When a V_Si center in diplatinum silicide (Pt2Si) [I4/mmm, no. 139] is calculated with RPBE + dilute-defect thermodynamics with r2SCAN vibrations (remark: the same calculation in r2SCAN missed its lab check on diffusion in compounds), the log10 of the equilibrium concentration per lattice site at 400 °C (stoichiometric crystal) is -8.4, the log10 of the equilibrium concentration per lattice site at 400 °C (0.2 at.% excess Pt) is -2.5 and the log10 of the equilibrium concentration per lattice site at 400 °C (0.2 at.% excess Si) is -19.1.
When a two-atom system of uncharged H and Os in free space (energies in the center-of-mass system, classical scattering by the repulsive branch of the lowest state identified) is calculated with scalar-relativistic CCSD(T) (remark: not checked against measurements), the momentum-transfer cross section (at 100 eV) is 1.18 Å² and the momentum-transfer cross section (at 300 eV) is 0.588 Å².
We ran HSE06-D3(BJ)//r2SCAN+rVV10 with a ωB97M-V cluster correction on the etch step (*O)SiF3 + CF4(g) → *OCF3 + SiF4(g) (CF4 breaking the last Si-O back bond; once the site has reacted with 2 HF) on OH-terminated amorphous SiO2 (4.1 OH nm⁻²) (initial d(Si-F) = 1.56, 1.57, 1.57 Å and d(Si-O) = 1.60 Å at the reacting Si, 1.60 Å bond broken, cell area 1.45 nm²) (remark: r2SCAN+rVV10 missed its lab check on barriers; one patch of a glass that a learned potential made; one site of one small amorphous model; the surface is metastable, as it has a lower form) and found that its activation barrier (from the adsorbed state) is 2.88 eV, its transition-state energy (relative to the separated reactants) is 2.68 eV, its reverse barrier (from the adsorbed products) is 2.79 eV and its overall barrier (largest rise from any state to a later one, desorption included) is 2.88 eV.
We ran r2SCAN+rVV10 on a single Cu adatom on a 1-ML pseudomorphic Mo overlayer on Ta(110) (remark: the added element's arrangement is assumed) and found that its distance to the nearest Mo atom (at its lowest site) is 2.50 Å, its height above the clean surface's outermost atom (at its lowest site) is 1.75 Å, its Bader charge (at its lowest site) is -0.32 e and its magnitude of its Hirshfeld spin moment (at its lowest site) is 0.00 μB.
When a Re_Ni center in nickel monoaluminide (NiAl) [Pm-3m, no. 221] is calculated with r2SCAN + defect scattering theory (remark: not checked against measurements), the residual resistivity in the dilute limit is 9.49 μΩ cm per at.%.
We ran PBE0-D3(BJ) on r2SCAN+rVV10 geometries on one Ne atom in OSG (SiCOH) with one methyl group per three Si atoms (modeled as Si30C10O55H30) (min.-energy site, 1 cell, d(center–nearest atom) = 2.41 Å in pristine glass, min. contact d(Ne···H) = 2.53 Å) (remark: not checked against measurements; the glass is a bond-switching model) and found that its solution energy (from the free gas, negative if bound) is -0.07 eV.
When gaseous GaOBr (name: bromooxogallium) is calculated with ωB97M-V without VV10//ωB97X-D3(BJ), the dipole moment is 4.08 D.
When a B_i center in YAl3N4 [Cm, no. 8] (atomically ordered alloy) is calculated with DD-RSH-CAM (remark: a lower state may be missing; a charge may not be stable; this method missed its lab check on levels), the zero phonon line (hole capture at charge 0) is 3.66 eV, the relaxation energy (hole capture at charge 0) is 1.25 eV, the mean phonon energy (hole capture at charge 0) is 86 meV, the classical barrier to nonradiative capture (hole capture at charge 0) is 1.16 eV, the emission peak if radiative (hole capture at charge 0) is 2.41 eV and the emission width at 300 K (hole capture at charge 0) is 0.80 eV.
When MoO2Br2 adsorbed on a full inhibitor layer of acetic acid (bound by AcOH + NH2* → C2H3O2* + NH3; 4.3 per nm²), less one molecule per cell, on a-Si3N4 with 4.3 NH2/nm² and 4.3 NH/nm² (1.16 nm² supercell) is calculated with r2SCAN+rVV10 (remark: not checked against measurements; one patch of a glass that a learned potential made; the slab has a lower form), the molecular adsorption energy (negative if bound) is -1.34 eV.
When the reaction SiI* → I* + Si* on Si-terminated MnP-type RhSi(011) (axes b < a < c) is calculated with harmonic transition-state theory on optB88-vdW//rev-vdW-DF2 (remark: the same calculation in rev-vdW-DF2 missed its lab check on barriers), the log10 of the forward rate constant in s⁻¹ (200 °C) is 10.7, the log10 of the forward rate constant in s⁻¹ (300 °C) is 10.9, the log10 of the forward rate constant in s⁻¹ (400 °C) is 11.1 and the log10 of the backward rate constant in s⁻¹ (300 °C, per site at unit coverages) is 7.9.
When an O atom (neighbours Zn at 1.89 Å (which has 4 O), Ga at 2.03 Å (5 O), Ga at 2.29 Å (5 O); H at 0.995 Å; 1.0 Å from the defect) at interstitial H (charge 0; as a hydroxyl; nearest metals Ga at 2.1 Å, Ga at 2.4 Å, Zn at 2.4 Å, Ga at 2.6 Å and Ga at 3.3 Å) in amorphous In-Ga-Zn oxide (In:Ga:Zn = 1:4:1) is calculated with LAK on r2SCAN geometries (remark: not checked against measurements; a learned potential made the glass; it may ionize in a larger cell; this form is never the stable one in HSE06), the isotropic ¹⁷O hyperfine coupling is -79.0 MHz, the principal ¹⁷O hyperfine value (smallest in size) is -66.0 MHz, the principal ¹⁷O hyperfine value (middle in size) is -66.0 MHz and the principal ¹⁷O hyperfine value (largest in size) is -104 MHz.
We ran r2SCAN+rVV10//rev-vdW-DF2 on the reaction iPr-amd* + O* → CH3CH(CH3)NC(CH3)NC(CH3)CH3* + OH* on Cu(111) (iPr-amd: N,N'-diisopropylacetamidinate) (remark: not checked against measurements) and found that its reaction energy (each species adsorbed separately) is -0.01 eV.
When formation of Ti(CH3)Cl2* and H2* from TiH(CH3)Cl2* and H* on Al-terminated γ-TiAl(110) is calculated with optB88-vdW//rev-vdW-DF2 (remark: the same calculation in rev-vdW-DF2 missed its lab check; the saddle is only one stage's, and another may be higher; DFT didn't follow the whole path), the activation barrier from the separately adsorbed reactants is 1.57 eV.
We ran r2SCAN+rVV10 on Pca2₁ HfO2 with 6.25% Ce on the cation sites (biaxially strained (-2%) (111) film, one Hf30Ce2O64 special quasi-random supercell, monodomain state, direction 1 the long axis and direction 3 the polar axis, with P measured from fluorite) (remark: not checked against measurements) and found that its elastic constant C11 is 440 GPa, its elastic constant C22 is 424 GPa, its elastic constant C33 is 404 GPa, its elastic constant C23 is 148 GPa, its elastic constant C13 is 144 GPa and its elastic constant C12 is 184 GPa.
We ran transition-state theory on optB88-vdW//r2SCAN+rVV10 on isopropoxodimethylaluminium adsorbed on a full inhibitor layer of butanethiol (bound by BuSH → C4H9* + S* + ½ H2; 2.7 per nm²), less one molecule per cell, on clean W(110) (at a gas pressure of 10 Pa, in a 1.48 nm² simulation cell) (remark: not checked against measurements; with estimated vibrations) and found that its log10 of the equilibrium fractional coverage by the intact molecule, ignoring reactions (250 °C) is 0.0.
When a two-atom system of uncharged H and Y in free space (lowest-energy spin-unrestricted solution found) is calculated with scalar-relativistic r2SCAN, the net number of unpaired spins (1.4 Å apart) is 0.00 and the net number of unpaired spins (1.5 Å apart) is 0.00.